{"compound": "tetragonal AuLuPd2", "space_group": "P42/mmc, no. 131", "method": "phonons alone in r2SCAN, at 300 K", "electron λ_mfp (300 K, r2SCAN) [nm]": 45.9}
{"compound": "rhombohedral PSY2", "space_group": "R-3m, no. 166", "method": "phonons alone in r2SCAN, at 300 K", "electron λ_mfp (300 K, r2SCAN) [nm]": 10.7}
{"compound": "tetragonal Ac2AgPd5", "space_group": "I4/mmm, no. 139", "method": "phonons alone in r2SCAN, at 300 K", "electron λ_mfp (300 K, r2SCAN) [nm]": 52.9}
{"compound": "orthorhombic Al5LaNiPd", "space_group": "Imm2, no. 44", "method": "phonons alone in r2SCAN, at 300 K", "electron λ_mfp (300 K, r2SCAN) [nm]": 13.3}
{"compound": "orthorhombic B2CTh", "space_group": "Pmma, no. 51", "method": "phonons alone in r2SCAN, at 300 K", "electron λ_mfp (300 K, r2SCAN) [nm]": 15.5}
{"compound": "tetragonal AuK2", "space_group": "I4/mmm, no. 139", "method": "phonons alone in r2SCAN, at 300 K", "electron λ_mfp (300 K, r2SCAN) [nm]": 10.1}
{"compound": "trigonal C3Mg2O3Ti4", "space_group": "P-3m1, no. 164", "method": "phonons alone in r2SCAN, at 300 K", "electron λ_mfp (300 K, r2SCAN) [nm]": 10.2}
{"compound": "cubic In2IrLi", "space_group": "Fm-3m, no. 225", "method": "phonons alone in r2SCAN, at 300 K", "electron λ_mfp (300 K, r2SCAN) [nm]": 11.7}
{"compound": "cubic IrLu2Rh", "space_group": "Fm-3m, no. 225", "method": "phonons alone in r2SCAN, at 300 K", "electron λ_mfp (300 K, r2SCAN) [nm]": 50.0}
{"compound": "orthorhombic Na2Rb", "space_group": "Imma, no. 74", "method": "phonons alone in r2SCAN, at 300 K", "electron λ_mfp (300 K, r2SCAN) [nm]": 15.0}
{"compound": "anti-CdI2-type OTi2", "space_group": "P-3m1, no. 164", "method": "phonons alone in r2SCAN, at 300 K", "electron λ_mfp (300 K, r2SCAN) [nm]": 8.4}
{"compound": "CaF2-type NiSi2", "method": "phonons alone in r2SCAN, at 300 K", "electron λ_mfp (300 K, r2SCAN) [nm]": 14.0}